First-principles data

Ge4SeS3 (P-1), interstitial Cr, alloy with an ordered atomic arrangement | HSE06 hybrid DFT (remark: a lower state may be missing; a less sure level; less sure for a partly filled d or f shell; this method missed its lab check) | transition level ε(+/2+) measured from the VBM: 0.59 eV | transition level ε(+/2+) measured down from the CBM: 1.04 eV | transition level ε(0/+) measured from the VBM: 1.21 eV | transition level ε(0/+) measured down from the CBM: 0.43 eV
monoclinic HfO2 (P21/c), Ca on Hf's site next to W on Hf's site, in its lowest form at each charge | r2SCAN meta-GGA (remark: the supercell may bias an open shell's anisotropy; not checked against measurements) | formation energy shift per percent of tensile biaxial (001) strain, q = -2, at EF = EV: -155 meV/% | formation energy change per unit tensile strain under [100] uniaxial stress, q = -2, EF at the valence band maximum: -123 meV/%
CuCl2 bulk (C2/m), etch reaction CuCl2(s) + 2 PEt3(g) → CuCl2(PEt3)2(g) | HSE06-D3(BJ)//r2SCAN+rVV10 (remark: only r2SCAN+rVV10 has a lab check's verdict) | overall ΔE per removed atom: -1.09 eV
ceria (CeO2) (Fm-3m), Pt-on-Ce substitution | DD-RSH-CAM | nearest-neighbour Pt–O distance, charge state -2: 2.00 angstrom | Δr(Pt) from the lattice site, q = -2: 1.31 angstrom
P substituting for Ni at the metastable form of the coincidence interface of Si-terminated NiSi2(111) with N-terminated TiN(111), substituting for Ni 1.6 Å from the interface plane, one solute atom per 0.88 nm², matched at 7:12 surface cells, rotated by 10.9°, TiN strained by -2.8% and -2.8% | r2SCAN meta-GGA (remark: not checked against measurements; an idealized interface, with no sites tried inside the TiN; the clean interface may be only metastable) | E_seg relative to a substitutional site in bulk NiSi2 (negative if bound): -2.85 eV
silver as an impurity at the Σ = 11 (113) symmetrical tilt boundary about [1-10] in b.c.c. molybdenum, substitutional solute on the Mo site, 1.01 atoms nm⁻² | PBEsol + Landauer transport (remark: the same calculation in r2SCAN missed its lab check on pure metals' clean boundaries; may not be converged) | solute contribution to the specific grain boundary resistance: 0.026 fΩ m² | RA product: 0.843 fΩ m² | average reflection probability R: 51.5 % | Landauer conductance per unit cross-sectional area: 0.6111 ×10¹⁵ S/m²
gaseous MoF2(OH), name: difluoro(hydroxo)molybdenum | binary-encounter-Bethe (BEB) theory on G0W0 levels//ωB97X-D3(BJ) (remark: not checked against measurements) | 10 eV total electron ionisation (EI) cross-section: 0.0791 Å² | 12 eV total electron ionisation (EI) cross-section: 0.387 Å² | 15 eV total electron ionisation (EI) cross-section: 0.998 Å² | 20 eV total electron ionisation (EI) cross-section: 2.80 Å² | 30 eV total electron ionisation (EI) cross-section: 5.52 Å² | 50 eV total electron ionisation (EI) cross-section: 8.11 Å²
TiAl (P4/mmm), L1₀, compressive loading along [110], remaining stress components relaxed to zero | r2SCAN meta-GGA | strain perpendicular to both the compression axis and [001] at 12% axial shortening: 1.1 %
(101)-oriented alpha-cristobalite SiO2 with 4.9 Q3 Si-OH surface sites per nm², band of the O-H stretch of OH bonded to Hf (the 2nd highest in wavenumber of 3 such; one mode per cell) at the reacting site before the step Hf-O-H* + Ti(OMe)4 → Hf-O-Ti(OMe)3* + MeOH (earlier: HfCl4 binds at O-H and loses Cl as HCl, then H2O replaces the grafted group's Cl with OH, releasing HCl (three times)), slab model with a cell area of 1.6 nm² | DFT (PBEsol) (remark: not checked against measurements) | surface-normal component of the infrared intensity per cell: 1.2 km/mol
m-ZrO2, C-on-O substitution neighboring a C-on-O substitution, charge -1, spin 1/2, on the O site with 4 Zr at a mean 2.21 Å and the O site with 3 Zr at a mean 2.09 Å, about C1 symmetry, nucleus: Zr with 5 O at 2.04 to 2.51 Å and 2 C at 2.14 to 2.18 Å, 2.18 Å from the atom with the most spin | PBEsol on HSE06 geometries (remark: hardly checked against measurements for such a metal; this charge is never the stable one; the orbital term is left out, and may be large; the isotropic part lacks core polarization) | axial hyperfine parameter b of ⁹¹Zr (defined by A∥ = a + 2b): 0.86 MHz
4H-SiC(0001) surface with each topmost Si atom terminated by one OH group, band of the antisymmetric C-H stretch of CH3 bonded to N (the lower in wavenumber of 2 such; 7 modes per cell) at the reacting site after the step O-H* + Hf(NMe2)4 → O-Hf(NMe2)3* + HNMe2, slab model with a cell area of 1.0 nm² | r2SCAN+rVV10 (remark: an idealized termination; the product may have lower forms) | position of the band's lowest-lying mode in the harmonic approximation: 2935 cm⁻¹ | harmonic frequency ω of the band's highest-frequency mode: 3025 cm⁻¹
Mg in place of one Al atom 2.9 Å below the Al-terminated NiAl(100) surface | RPBE on rescaled rev-vdW-DF2 geometries (remark: the same calculation in rev-vdW-DF2 missed its lab check on pure metals) | E_seg (vs. equivalent site 5.7 Å deep, negative when this site is preferred): -0.20 eV
interstitial Zn in amorphous MoN, seeded in the largest open-volume sites and relaxed, site-averaged | r2SCAN meta-GGA (remark: a learned potential made the glass) | Bader charge of Zn at rest: 0.78 e | VB(Zn), relaxed site: 11.0 Å3 | magnetic moment of Zn at rest (not at a saddle point): 0 μB | nearest-neighbor distance of Zn in the relaxed structure: 1.99 angstrom
gaseous BHF, name: fluorohydridoboron | binary-encounter-Bethe (BEB) theory on Hartree-Fock orbitals with an ωB97M-V threshold (remark: this method missed its lab check) | peak electron-impact TICS: 3.17 Å²
Ni2Al3 (P-3m1), W dissolved, chemical potentials bounded by the elemental phases or spontaneous vacancy formation, competing compounds not considered | RPBE on r2SCAN geometries (remark: the same calculation in r2SCAN missed its lab check; this route is in doubt) | equilibrium activation energy Q for diffusion via Ni vacancies in the Ni-rich limit, measured from its lowest-energy site: 5.51 eV | Q (V_Ni mechanism, equilibrium, Al-rich, from the most stable site): 1.92 eV
CH2CH2OH on PF3/Ru(0001) at a precoverage of 2.9 PF3/nm², periodic surface cell of 1.02 square nanometres | rev-vdW-DF2 | net Bader charge of the adsorbate: -0.17 e | adsorption-induced work function change: -0.61 eV | upper end of the adsorbate's harmonic vibrational spectrum: 3598 cm⁻¹
amorphous InGaZnO4 surface with 6.9 OH groups per nm², band of the antisymmetric C-H stretch of CH3 bonded to Sn (4 modes per cell) at the reacting site after the step O-SnMe3* + H2O → O-SnMe2(OH)* + CH4 (earlier: SnMe4 binds at O-H and loses Me as CH4), slab model with a cell area of 1.2 nm² | DFT (PBEsol) (remark: not checked against measurements; one small patch, and a learned potential made the glass; another conformer than in r2SCAN+rVV10; the product may have lower forms) | surface-normal component of the infrared intensity per cell: 1.4 km/mol
CoCl2(10-14) with one added CoCl2 unit, reaction Co* + N2H4(g) → Co(N2H4)* at the added Co atom (originally bonded to 4 Cl), in-plane supercell area: 1.49 nm2 | rev-vdW-DF2//r2SCAN+rVV10 (remark: not checked against measurements; its electronic state is in doubt) | energy of reaction for ligand uptake: -1.86 eV
amorphous phase of In-Ga-Zn-O with 4:1:1 cation stoichiometry, O atom (bonded to 3 In and 1 Ga at 1.88 to 2.61 Å), undefected host, quenched structure no. 6 | HSE06 on r2SCAN geometries (remark: such values missed their lab check; a learned potential made the glass; the sign means little, as η is near 1) | electric quadrupole coupling constant C_Q of the O-17 nucleus: 2.09 MHz
dissociation of adsorbed Al(CH3CH(CH2)CH3)3Cl into adsorbed Al(CH3CH(CH2)CH3)3 and Cl on Al-terminated RuAl(100) | harmonic transition-state theory on optB88-vdW//rev-vdW-DF2 (remark: the same calculation in rev-vdW-DF2 missed its lab check on barriers) | log10 of the reverse rate coefficient in s⁻¹ per surface site at 300 °C, for unit coverages of the reacting species: 5.7
oxygen interstitial (O_i) in a-In-Ga-Zn-O with In:Ga:Zn = 5:1:6, at a site where it rests at charge 0 as a peroxide ion, with O bonded to Ga at 1.88 Å, In at 2.37 Å, and O bonded to Zn at 2.01 Å, Zn at 2.12 Å, In at 2.36 Å, Fermi level at the conduction band minimum, against ½O2 | HSE06 hybrid DFT (remark: a learned potential made the glass; not checked against measurements, and a related check on crystals missed; a single hole may be bound too weakly; one site in one model; includes a lasting rearrangement of the glass) | ΔEf (charge -1): 0.40 eV
product complex of the gas-phase protolysis Mo(N(CH3)2)4 + (CH3)2NNH2 → Mo(CH3N(CH3)NH)(N(CH3)2)3 + HN(CH3)2, spin singlet | ωB97X-D3(BJ) | length of the Mo–N bond that is cleaved in the reaction: 2.45 angstrom | Mayer bond order for the molybdenum–nitrogen bond that undergoes cleavage in the reaction: 0.25 | length of the H–N bond that is cleaved in the reaction: 2.32 angstrom | Mayer bond order for the hydrogen–nitrogen bond that undergoes cleavage in the reaction: 0.00 | Mo–N distance (bond formed in the reaction): 1.96 angstrom | Mo-N Mayer bond order (bond formed by the reaction): 0.99
layered hexagonal (held flat) AlN with Mg on 16.7% of the cation sites and Si on 16.7% of the cation sites, clamped to the wurtzite phase's (0001) plane at -1% biaxial strain, one quasi-random Al32Mg8Si8N48 cell | r2SCAN meta-GGA (remark: not checked against measurements) | unit-cell dimension a: 3.089 angstrom | c-axis length: 4.584 angstrom
pristine GaSb(110), etch step *SbH + HBr(g) → Br (on 1 Ga) + *SbH-H (HBr splitting its H-Br bond; once the site has reacted with 1 HBr), lateral cell size: 1.58 nm² | r2SCAN+rVV10 (remark: not checked against measurements; a barrierless path may exist) | energy barrier from the adsorbed reactants to the transition state: 0.67 eV | barrier height relative to the separated reactants: -0.08 eV | reverse barrier: 0.57 eV
silicon-rich hydrogenated amorphous silicon nitride (SiN:H) with 13% H (modelled as Si52N56H16), one N2 molecule | r2SCAN on r2SCAN+rVV10 geometries (remark: not checked against measurements; the glass is a bond-switching model; for the intact gas, which may also react with the glass) | ΔE_sol (free gas → lowest-energy site, negative if exothermic, median over 5 cells): 0.31 eV
the reaction Al(N(CH3)2)* → Al* + N(CH3)2* on Al/Rh-terminated RhAl(110) precovered with 4.0 Cl per nm², 1.01 nm² cell | harmonic transition-state theory on rev-vdW-DF2 (remark: this method missed its lab check on clean surfaces' barriers; the barrier may be too high, as the path starts above the reactants' lowest state; the layer rearranges into a higher form than its reference, and a lower one may exist) | log10 k_fwd (s⁻¹) at 200 °C: -5.2 | log10 k_fwd (s⁻¹) at 300 °C: -2.2 | log10 k_fwd (s⁻¹) at 400 °C: -0.1
amorphous ternary oxide containing indium and zinc in a mole ratio of 5 to 1, O atom (bonded to 3 In; 2.53 Å from the defect) at interstitial H (charge -1; as a hydroxyl; nearest metals In at 2.5 Å, In at 2.6 Å, In at 2.6 Å, In at 2.8 Å and In at 2.9 Å) | r2SCAN meta-GGA (remark: not checked against measurements; a learned potential made the glass; it may ionize in a larger cell; metals trap two of the electrons, and in HSE06 such forms are almost never as stable as charge +1; without the cell's charged background, about 0.2 eV higher per unit of positive charge; with the core hole its sign may differ) | initial-state O 1s core-level binding energy shift relative to the O average in the defect-free film: -0.59 eV | ΔEB(O 1s, initial state) with respect to the same site in the defect-free cell: -0.10 eV
Ta2AlC (P63/mmc), interstitial vanadium diffusion | RPBE on r2SCAN geometries | μ(V) at the transition state: 0 μB
adsorbed Zr monomer at a type-B step (triangular microfacet) on Rh(111) | transition-state theory on RPBE with PBEsol's prefactor (remark: the same calculation in r2SCAN+rVV10 missed its lab check on barriers) | per-path rate constant for hopping along the foot of the step at 25 °C: 2.6e+07 s⁻¹ | per-path rate constant for hopping along the foot of the step at 100 °C: 2.3e+08 s⁻¹ | per-path rate constant for hopping along the foot of the step at 250 °C: 2.9e+09 s⁻¹ | per-path rate constant for hopping along the foot of the step at 400 °C: 1.1e+10 s⁻¹
decomposition of SiBr2Cl* into SiBrCl* and Br* over the Mo/Si-terminated (110) facet of MoSi2 in its tetragonal phase | r2SCAN+rVV10//rev-vdW-DF2 (remark: not checked against measurements) | reaction energy at infinite separation of the adsorbed species: -0.23 eV
zinc-blende CdTe, vacancy on the Cd sublattice neighboring a P-on-Te substitution, charge -2, C3v symmetry, local vibrational mode: the 2nd highest of 2 | RPBE at r2SCAN's lattice (remark: may lie within the host's longitudinal optical band) | harmonic vibrational frequency (64-site supercell, single k-point): 167 cm⁻¹
amorphous ternary oxide containing gallium and zinc in a mole ratio of 2 to 1, O atom (neighbours Ga at 1.83 Å (which has 4 O), Ga at 1.85 Å (4 O), Zn at 1.97 Å (4 O); 3.06 Å from the defect) at an O vacancy (charge +2; the missing O was bonded to 3 Ga; nearest metals Ga at 2.7 Å, Ga at 2.7 Å, Ga at 3.3 Å, Zn at 3.3 Å and Ga at 3.3 Å) | LAK on r2SCAN geometries (remark: such values missed their lab check; a learned potential made the glass) | electric quadrupole coupling constant C_Q of the O-17 nucleus: 5.27 MHz | EFG asymmetry parameter η: 0.63